{"compound": "NbRuCo₄", "space_group": "#216", "method": "PBEsol+DMFT", "largest screened d-shell local moment in the paramagnetic phase [μ_B]": 0.564, "maximum equal-time d-shell moment [μ_B]": 1.747}
{"compound": "Sc₂HfGe₂", "space_group": "#127", "system": "(100) surface plane, 7.1 Å slab", "method": "HSEsol", "DOS within ~0.2 eV of E_F [states/eV per atom]": 0.908}
{"compound": "Ti₃V₂CN₄", "space_group": "#107", "system": "neutral Vac_{V} center (next to 6 N), 50-atom supercell", "method": "DFT-r2SCAN", "DOS within ~0.4 eV of E_F [states/eV per atom]": 0.459}
{"compound": "rhombohedral Sb", "space_group": "R-3m", "system": "Ni substituting for Sb, 1 in 32", "method": "DFT-r2SCAN", "substitution energy [eV]": 1.27}
{"compound": "ZnSe", "space_group": "Fm-3m", "method": "DFT-r2SCAN", "DOS within ~0.4 eV of E_F [states/eV per atom]": 0.316}
{"compound": "Sn6Te5", "space_group": "C2/m", "method": "PET-OMAD-S (machine-learned potential)", "Debye temperature (elastic) [K]": 138.4}
{"compound": "chromium disulfide", "space_group": "#160", "system": "two-dimensional crystal, 2 ML", "method": "LAK", "ionization potential (IP) [eV]": 5.82}
{"compound": "Ti₂NbCo₈Al", "space_group": "#69", "method": "DFT-PBEsol", "energy of mixing ΔE_mix (reference states: Ti₃Co₈Al and Nb₃Co₈Al, both in space group Pmmm) [meV per atom]": -0.597}
{"compound": "CoPt₂Ni₄", "space_group": "#12", "system": "(100) surface plane, 8.4 Å slab", "method": "HISS", "magnetic moment [μB/atom]": 0.92}
{"compound": "TiPt₂", "space_group": "#71", "system": "(010) surface plane, 9.4 Å slab", "method": "DFT-r2SCAN", "surface energy σ [J/m^2]": 2.70}
{"compound": "LaAl", "space_group": "#63", "system": "Cd_{Al} center (4-fold site), 12.5% Cd substitution", "method": "DFT-r2SCAN", "a-axis lattice constant [Å]": 9.457, "lattice parameter b [Å]": 7.861, "c [Å]": 5.785, "doped-site bond distance d_avg, averaged over the 4 nearest neighbours [Å]": 2.850, "volume change per atom [%]": 1.223}
{"compound": "ZrBr₂I₂", "space_group": "#2", "system": "In_{Zr} center, substituted fraction x = 1/6", "method": "r²SCAN+D3(BJ)", "a-axis lattice constant [Å]": 6.967, "lattice parameter b [Å]": 7.064, "c [Å]": 7.986, "doped-site bond distance d_avg, averaged over the 2 nearest neighbours [Å]": 2.519, "volume change per atom [%]": -2.039}
{"compound": "stannite-type CZTSe", "method": "vdW-DF", "calculated largest spacing between adjacent energy levels near the Fermi level [eV]": 0.587, "calculated highest occupied to lowest unoccupied eigenvalue gap [eV]": 0.000, "expt.": "Cu2ZnSnSe4 (kesterite, I-4): band gap 1.05 eV (direct, at zone centre, diffuse reflectance and transmission)"}
{"compound": "Ti₇Nb₃", "system": "film, in (100) orientation,, with a thickness of about 13 Å, orientation given in the ordered crystal's own axes", "method": "DFT (LDA)", "calculated E_g [eV]": 0.00}
{"compound": "Sc6PtSe2", "space_group": "P-62m", "method": "SevenNet-0 (machine-learned potential)", "cell volume per atom [Å^3/atom]": 20.2}
{"compound": "YAuIn", "space_group": "P-62m", "system": "(10-10) surface, 6.6 Å film", "method": "DFT-PBEsol", "surface energy σ [J/m^2]": 1.43}
{"compound": "LaRhSn2", "space_group": "R-3m", "system": "Pd substituting for Rh, 1 in 8", "method": "DFT-PBEsol", "substitution energy [eV]": -0.27}
{"compound": "Fe4As4Sb3P", "space_group": "Cm", "method": "PET-OMat-S (machine-learned potential)", "G_VRH [GPa]": 74.29, "polycrystalline Young's modulus (Hill) [GPa]": 183.5, "highest Gamma-point phonon wavenumber of the calculated cell [cm⁻¹]": 361.2, "energy of mixing ΔE_mix (reference states: FeAsP and FeAsSb, both in space group P2/m) [meV per atom]": -3.953, "Hill-averaged Poisson ratio": 0.235, "speed of sound (longitudinal, polycrystalline) [km/s]": 5.325}
{"compound": "LaCo4B4", "space_group": "P42/n", "system": "(001) surface, 3.8 Å film", "method": "DFT-PBEsol", "E_vac − E_F [eV]": 4.52}
{"compound": "TiSnTaS6", "space_group": "Cm", "system": "sheet, 1 layer", "method": "r²SCAN+rVV10+SOC", "energy of cleavage [J/m^2]": 0.31}
{"compound": "Au3Bi5Sb", "space_group": "P31m", "system": "neutral Bi vacancy (12-fold site), 27-atom cell, from the pure elements", "method": "DFT-HSE06", "remark": "doubtful: it includes the strain energy of another functional's geometry", "defect formation energy [eV]": 0.30}
{"compound": "In₂GaSb₃", "space_group": "#44", "system": "(010) surface plane, 20.3 Å slab", "method": "DFT-r2SCAN", "average nearest-neighbour interatomic distance [Å]": 2.727, "vertical distance between the film's topmost and bottommost nuclei [Å]": 18.54, "closest atom–atom distance [Å]": 2.658}
{"compound": "Ga₇P₃As₃Sb", "space_group": "#8", "system": "neutral P_{As} center (site 2 of 3), 42-atom supercell, elemental reference states", "method": "DFT-r2SCAN", "defect formation energy [eV]": -0.09}
{"compound": "BeZn₃Se₄", "space_group": "#160", "system": "(112̄0) surface plane, 9.7 Å slab", "method": "WC", "calculated E_g [eV]": 1.99}